First-principles data

monoclinic ZrO2 (space group P2_1/c, no. 14), N_O-H_i associate, charge -1, spin 1/2, on the O site with 3 Zr at a mean 2.09 Å, about C1 symmetry, nucleus: Zr with 7 O at 2.03 to 2.28 Å, 3.35 Å from the atom with the most spin by hybrid DFT (HSE06) (remark: hardly checked against measurements for such a metal; this charge is never the stable one; the orbital term is left out, and may be large; the isotropic part lacks core polarization) -> b(⁹¹Zr) (axial hf coupling, A∥ = a + 2b) -1.74 MHz